First-principles data

Co2YSi2 (I4/mmm), single-crystalline, specularity parameter p = 0, average over crystal orientations / r2SCAN+SOC + a Boltzmann size-effect model (remark: not checked against measurements; its bulk resistivity comes from a calculation that missed its lab check) / resistivity at 295 K for a film thickness of 5 nm: 29.0 μΩ-cm / resistivity at 295 K for a film thickness of 10 nm: 21.6 μΩ-cm / resistivity at 295 K for a film thickness of 20 nm: 17.5 μΩ-cm / resistivity at 295 K for a film thickness of 50 nm: 15.0 μΩ-cm
titanium aluminum carbide 312 (P63/mmc), (11-20) single crystal, in-plane transport perpendicular to [1-100], fully diffuse surface scattering (p = 0) / r2SCAN + a Boltzmann size-effect model (remark: not checked against measurements; its bulk resistivity comes from a calculation that missed its lab check) / resistivity at 295 K for a film thickness of 5 nm: 139 μΩ-cm / resistivity at 295 K for a film thickness of 10 nm: 105 μΩ-cm / resistivity at 295 K for a film thickness of 20 nm: 85.4 μΩ-cm
Ni2CaGe2 (I4/mmm), single-crystalline, specularity parameter p = 0, average over crystal orientations / RPBE + a Boltzmann size-effect model (remark: not checked against measurements; its bulk resistivity comes from a calculation that missed its lab check) / resistivity at 295 K for a film thickness of 5 nm: 30.6 μΩ-cm / resistivity at 295 K for a film thickness of 10 nm: 25.5 μΩ-cm / resistivity at 295 K for a film thickness of 20 nm: 22.9 μΩ-cm / resistivity at 295 K for a film thickness of 50 nm: 21.5 μΩ-cm
Sc3MgRu2 (P4/mmm), averaged over orientations, single crystal with fully diffuse surfaces / RPBE + a Boltzmann size-effect model (remark: not checked against measurements; its bulk resistivity comes from a calculation that missed its lab check) / resistivity at 295 K for a film thickness of 5 nm: 26.2 μΩ-cm / resistivity at 295 K for a film thickness of 10 nm: 19.5 μΩ-cm / resistivity at 295 K for a film thickness of 20 nm: 16.0 μΩ-cm / resistivity at 295 K for a film thickness of 50 nm: 14.0 μΩ-cm
δ-Ni3Sb, (110) surface on top, [001] current flow, single-crystal, purely diffuse surfaces, a the shorter of the a and b axes / r2SCAN + a Boltzmann size-effect model (remark: not checked against measurements; its bulk resistivity comes from a calculation that missed its lab check) / resistivity at 295 K for a film thickness of 5 nm: 20.6 μΩ-cm / resistivity at 295 K for a film thickness of 10 nm: 16.0 μΩ-cm / resistivity at 295 K for a film thickness of 20 nm: 13.6 μΩ-cm
titanium silicon carbide MAX phase, single-crystalline, specularity parameter p = 0, average over crystal orientations / RPBE + a Boltzmann size-effect model (remark: not checked against measurements; its bulk resistivity comes from a calculation that missed its lab check) / resistivity at 295 K for a film thickness of 5 nm: 35.2 μΩ-cm / resistivity at 295 K for a film thickness of 10 nm: 27.2 μΩ-cm / resistivity at 295 K for a film thickness of 20 nm: 23.1 μΩ-cm / resistivity at 295 K for a film thickness of 50 nm: 20.7 μΩ-cm
AlTi2N (P63/mmc), monocrystalline with (10-10) top facet, current flow along [-12-10], zero surface specularity / r2SCAN + a Boltzmann size-effect model (remark: not checked against measurements; its bulk resistivity comes from a calculation that missed its lab check) / resistivity at 295 K for a film thickness of 5 nm: 28.8 μΩ-cm / resistivity at 295 K for a film thickness of 10 nm: 22.5 μΩ-cm / resistivity at 295 K for a film thickness of 20 nm: 19.0 μΩ-cm
cubic niobium carbide, single-crystalline, specularity parameter p = 0, average over crystal orientations / PBEsol + a Boltzmann size-effect model (remark: not checked against measurements; its bulk resistivity comes from a calculation that missed its lab check) / resistivity at 295 K for a film thickness of 5 nm: 24.9 μΩ-cm / resistivity at 295 K for a film thickness of 10 nm: 21.2 μΩ-cm / resistivity at 295 K for a film thickness of 20 nm: 19.4 μΩ-cm / resistivity at 295 K for a film thickness of 50 nm: 18.5 μΩ-cm
Pd2MgCa2 (Immm), monocrystalline with (111) top facet, current flow along [1-10], zero surface specularity / r2SCAN + a Boltzmann size-effect model (remark: not checked against measurements; its bulk resistivity comes from a calculation that missed its lab check) / resistivity at 295 K for a film thickness of 5 nm: 22.3 μΩ-cm / resistivity at 295 K for a film thickness of 10 nm: 14.9 μΩ-cm / resistivity at 295 K for a film thickness of 20 nm: 10.9 μΩ-cm
Cu2Sc (I4/mmm), monocrystalline with (110) top facet, current flow along [1-10], zero surface specularity / r2SCAN + a Boltzmann size-effect model (remark: not checked against measurements; its bulk resistivity comes from a calculation that missed its lab check) / resistivity at 295 K for a film thickness of 5 nm: 30.0 μΩ-cm / resistivity at 295 K for a film thickness of 10 nm: 21.1 μΩ-cm / resistivity at 295 K for a film thickness of 20 nm: 16.2 μΩ-cm
Pd2B (Pnnm), (100) single crystal, in-plane transport perpendicular to [001], fully diffuse surface scattering (p = 0) / r2SCAN + a Boltzmann size-effect model (remark: not checked against measurements; its bulk resistivity comes from a calculation that missed its lab check) / resistivity at 295 K for a film thickness of 5 nm: 16.5 μΩ-cm / resistivity at 295 K for a film thickness of 10 nm: 12.6 μΩ-cm / resistivity at 295 K for a film thickness of 20 nm: 10.3 μΩ-cm
MnP-type NiSi (Pnma), (100) top surface, current along [010], single crystal with fully diffuse surfaces / r2SCAN + a Boltzmann size-effect model (remark: not checked against measurements; its bulk resistivity comes from a calculation that missed its lab check) / resistivity at 295 K for a film thickness of 5 nm: 22.7 μΩ-cm / resistivity at 295 K for a film thickness of 10 nm: 16.3 μΩ-cm / resistivity at 295 K for a film thickness of 20 nm: 12.7 μΩ-cm
B19 IrW (Pmma), (110) single crystal, in-plane transport perpendicular to [001], fully diffuse surface scattering (p = 0) / r2SCAN + a Boltzmann size-effect model (remark: not checked against measurements; its bulk resistivity comes from a calculation that missed its lab check) / resistivity at 295 K for a film thickness of 5 nm: 19.6 μΩ-cm / resistivity at 295 K for a film thickness of 10 nm: 15.6 μΩ-cm / resistivity at 295 K for a film thickness of 20 nm: 13.6 μΩ-cm
tetragonal tungsten disilicide, single-crystalline, specularity parameter p = 0, average over crystal orientations / r2SCAN+SOC + a Boltzmann size-effect model (remark: not checked against measurements; its bulk resistivity comes from a calculation that missed its lab check) / resistivity at 295 K for a film thickness of 5 nm: 57.7 μΩ-cm / resistivity at 295 K for a film thickness of 10 nm: 36.6 μΩ-cm / resistivity at 295 K for a film thickness of 20 nm: 24.7 μΩ-cm / resistivity at 295 K for a film thickness of 50 nm: 16.7 μΩ-cm
D022 Ni3V, single-crystalline, specularity parameter p = 0, average over crystal orientations / PBEsol + a Boltzmann size-effect model (remark: not checked against measurements; its bulk resistivity comes from a calculation that missed its lab check) / resistivity at 295 K for a film thickness of 5 nm: 25.3 μΩ-cm / resistivity at 295 K for a film thickness of 10 nm: 19.6 μΩ-cm / resistivity at 295 K for a film thickness of 20 nm: 16.6 μΩ-cm / resistivity at 295 K for a film thickness of 50 nm: 14.8 μΩ-cm
B2 PdCu (Pm-3m), (111) top surface, current in that plane and perpendicular to [10-1], single crystal with fully diffuse surfaces / r2SCAN + a Boltzmann size-effect model (remark: not checked against measurements; its bulk resistivity comes from a calculation that missed its lab check) / resistivity at 295 K for a film thickness of 5 nm: 13.6 μΩ-cm / resistivity at 295 K for a film thickness of 10 nm: 8.87 μΩ-cm / resistivity at 295 K for a film thickness of 20 nm: 6.29 μΩ-cm
fcc copper, (111) single crystal, in-plane transport perpendicular to [10-1], fully diffuse surface scattering (p = 0) / r2SCAN + a Boltzmann size-effect model / resistivity at 295 K for a film thickness of 5 nm: 6.13 μΩ-cm / resistivity at 295 K for a film thickness of 10 nm: 4.06 μΩ-cm / resistivity at 295 K for a film thickness of 20 nm: 2.93 μΩ-cm
anti-post-perovskite V3PN, single-crystalline, specularity parameter p = 0, average over crystal orientations / r2SCAN + a Boltzmann size-effect model (remark: not checked against measurements; its bulk resistivity comes from a calculation that missed its lab check; the mean free path is too short for Boltzmann transport to be reliable) / resistivity at 295 K for a film thickness of 5 nm: 80.0 μΩ-cm / resistivity at 295 K for a film thickness of 10 nm: 73.5 μΩ-cm / resistivity at 295 K for a film thickness of 20 nm: 70.5 μΩ-cm / resistivity at 295 K for a film thickness of 50 nm: 68.8 μΩ-cm
Cu3Au-type Ir3V, (111) single crystal, in-plane transport perpendicular to [10-1], fully diffuse surface scattering (p = 0) / r2SCAN + a Boltzmann size-effect model (remark: not checked against measurements; its bulk resistivity comes from a calculation that missed its lab check) / resistivity at 295 K for a film thickness of 5 nm: 21.8 μΩ-cm / resistivity at 295 K for a film thickness of 10 nm: 16.4 μΩ-cm / resistivity at 295 K for a film thickness of 20 nm: 13.5 μΩ-cm
YNi2Ge2 (I4/mmm), averaged over orientations, single crystal with fully diffuse surfaces / PBEsol + a Boltzmann size-effect model (remark: not checked against measurements; its bulk resistivity comes from a calculation that missed its lab check) / resistivity at 295 K for a film thickness of 5 nm: 36.8 μΩ-cm / resistivity at 295 K for a film thickness of 10 nm: 30.6 μΩ-cm / resistivity at 295 K for a film thickness of 20 nm: 27.4 μΩ-cm / resistivity at 295 K for a film thickness of 50 nm: 25.5 μΩ-cm
D019 MoRh3 (P63/mmc), (0001) top surface, current in that plane and perpendicular to [11-20], single crystal with fully diffuse surfaces / r2SCAN + a Boltzmann size-effect model (remark: not checked against measurements; its bulk resistivity comes from a calculation that missed its lab check) / resistivity at 295 K for a film thickness of 5 nm: 27.7 μΩ-cm / resistivity at 295 K for a film thickness of 10 nm: 23.9 μΩ-cm / resistivity at 295 K for a film thickness of 20 nm: 21.8 μΩ-cm
hexagonal niobium diboride, monocrystalline with (10-11) top facet, current flow along [-12-10], zero surface specularity / r2SCAN + a Boltzmann size-effect model (remark: not checked against measurements; its bulk resistivity comes from a calculation that missed its lab check) / resistivity at 295 K for a film thickness of 5 nm: 16.1 μΩ-cm / resistivity at 295 K for a film thickness of 10 nm: 12.9 μΩ-cm / resistivity at 295 K for a film thickness of 20 nm: 11.3 μΩ-cm
fluorite-type Ga2Pt, (111) single crystal, in-plane transport perpendicular to [10-1], fully diffuse surface scattering (p = 0) / r2SCAN + a Boltzmann size-effect model (remark: not checked against measurements; its bulk resistivity comes from a calculation that missed its lab check) / resistivity at 295 K for a film thickness of 5 nm: 19.3 μΩ-cm / resistivity at 295 K for a film thickness of 10 nm: 14.8 μΩ-cm / resistivity at 295 K for a film thickness of 20 nm: 12.6 μΩ-cm
rhodium monoboride (P63/mmc), single-crystalline, specularity parameter p = 0, average over crystal orientations / RPBE + a Boltzmann size-effect model (remark: not checked against measurements; its bulk resistivity comes from a calculation that missed its lab check) / resistivity at 295 K for a film thickness of 5 nm: 25.7 μΩ-cm / resistivity at 295 K for a film thickness of 10 nm: 17.7 μΩ-cm / resistivity at 295 K for a film thickness of 20 nm: 13.2 μΩ-cm / resistivity at 295 K for a film thickness of 50 nm: 10.3 μΩ-cm